Calculations on rhombohedral Be3CdS2Te2 (R3m, No. 160) with vdW-DF-cx yield an electron effective mass of 0.27 m_e.